cubic perovskite SrTiO₃, substitutional cobalt on the titanium site
functional: r²SCAN
net atomic charge of Co from Bader analysis, defect charge state +3: 1.75 e

freestanding (1̄11)-oriented monoclinic Hf₀.₅Zr₀.₅O₂ (P21/c) thin film with a thickness of 6 cation layers, Hf and Zr in alternate planes, with 2 H2O taken up on each face, doped with 1 Ge for Hf per 44 Å² cell, dopants in the middle layers
functional: r2SCAN+rVV10
remark: not checked against measurements; sensitive to the arrangement of H; its sign can depend on which middle layer the dopants took
change with doping in E_vac(high) − E_vac(low), with high and low denoting the faces as ranked before doping: 0.02 eV

α-Al₂O₃ [R3̄c], oxygen-gallium pair (Oᵢ–Ga_Al), ground-state structure at each charge state q
functional: HSE
remark: not checked against measurements
charge-state +1 relaxation volume, Fermi level pinned to the valence band edge: 12.6 Å^3
defect relaxation volume in charge state +1 at E_F = E_CBM: 20.8 Å^3

atomic H adsorbed on Si-terminated NbSi2(10-12) precovered with 9.1 Cl per nm², 1.53 nm² cell
functional: optB88-vdW//rev-vdW-DF2
remark: the same calculation in rev-vdW-DF2 missed its lab check on clean surfaces; the surface itself rearranges; the layer rearranges into a lower form than its reference; the layer has a lower arrangement that the search missed; the search may have missed a lower arrangement of the layer; may include a further rebuilding of the surface
formation energy relative to H₂(g): -0.17 eV
shift in adsorption energy vs. the clean surface (positive if weaker): 0.25 eV

cubic intermetallic AuAl₂ [Fm3̄m], free-standing 0.77 nm diameter [110] nanowire, wire stoichiometry Al₇Au₄, 11 atoms in the 1D unit cell, temperature 300 K, axial current flow
functional: r²SCAN
remark: not checked against measurements
ballistic Landauer conductance: 4.55 G₀
area-normalized ballistic conductance: 0.754 ×10¹⁵ S/m²
area-normalized ballistic conductance relative to bulk: 1.06
σ/σ_bulk (same constant τ): 0.954

amorphous In-Zn oxide (In:Zn = 5:1), In atom (bonded to 5 O; 3.41 Å from the defect) at interstitial H (charge -1; as a hydroxyl; nearest metals Zn at 2.5 Å, In at 2.6 Å, In at 2.9 Å, In at 2.9 Å and In at 3.0 Å)
functional: r²SCAN
remark: not checked against measurements; a learned potential made the glass; it may ionize in a larger cell; metals trap two of the electrons, and in HSE06 such forms are almost never as stable as charge +1; without the cell's charged background, about 0.2 eV higher per unit of positive charge; with the core hole its sign may differ
In 1s binding energy shift without final-state effects, relative to the In average in the defect-free film: 0.33 eV
In 1s binding energy shift in the initial-state approximation, relative to the same atom without the defect: -0.10 eV

the reaction Si2Cl6* → SiCl2SiCl3* + Cl* on Si-terminated C54-TiSi2(111) precovered with 8.8 Br per nm², 1.36 nm² cell
functional: optB88-vdW//rev-vdW-DF2
remark: the same calculation in rev-vdW-DF2 missed its lab check on clean surfaces' barriers; the layer has a lower arrangement that the search missed; the barrier may be too high, as the path starts above the reactants' lowest state; the surface itself rearranges; counts from the reactant's rearranged layer; the top may be too high, as its layer is in a higher form than the reactant's; the search may have missed a lower arrangement of the layer; may include a further rebuilding of the surface; the layer is metastable; the barrier may be too low, as DFT didn't follow the whole path
transition-state energy referenced to the vapour-phase reactant: 2.54 eV

Gd-substituted polar orthorhombic HfO₂ with Gd on 6.25% of cation sites and 1.56% of the O sites vacant to compensate it, (001)-oriented film at -1% epitaxial strain, biaxial, one Hf₃₀Gd₂O₆₃ special quasirandom structure, uniform switching in which polar layers become spacers and vice versa
functional: GGA-PBEsol
remark: not checked against measurements
energy barrier for polarization reversal: 63.9 meV per formula unit
ΔE between final and initial polarization states, E_final − E_initial, with dopants kept on their original sites: 22.0 meV per formula unit
half of the polarisation reversal 2P_s along the c-axis: 51.9 μC/cm²